Computed values

The N–vacancy complex (N_{O}–V_{O}) in zincite (ZnO) (Q = +2, S = 1/2, point group ~Cs) was studied in r²SCAN on HSE06 geometries, where its net spin magnetization summed over all N sites equals 0.59 electrons, its net spin magnetization summed over all O sites equals 0.26 electrons and its net spin magnetization summed over all Zn sites equals 0.16 electrons.
A Zr-on-Si substitution in β-Si3N4 (Q = -1, S = 1/2, point group ~Cs) was studied in DFT-HSE06, where its net spin magnetization summed over all N sites equals 0.27 electrons, its net spin magnetization summed over all Si sites equals 0.24 electrons and its net spin magnetization summed over all Zr sites equals 0.49 electrons.
N at an interstitial site in low quartz (SiO2) (q = -2, S = 1/2, approximately C1 symmetry) was studied in PBEsol on HSE06 geometries (remark: this charge is never the stable one), where its net spin magnetization summed over all N sites equals 0.66 electrons, its net spin magnetization summed over all O sites equals 0.34 electrons and its net spin magnetization summed over all Si sites equals 0.01 electrons.
Within DFT-HSE06, a vacancy of O next to a vacancy of Si in Si2N2O (Cmc21) (charge 0, spin 1, about C1 symmetry) (remark: the ground state is unsure) is found to have a net spin magnetization summed over all N sites of 1.92 electrons, a net spin magnetization summed over all O sites of 0.02 electrons and a net spin magnetization summed over all Si sites of 0.06 electrons.
Within DD-PBE0 on HSE06 geometries, a substitutional N dopant in Si-I (0 charge state, S = 1/2, near-C3v symmetry) is found to have a net spin magnetization summed over all N sites of 0.07 electrons and a net spin magnetization summed over all Si sites of 0.93 electrons.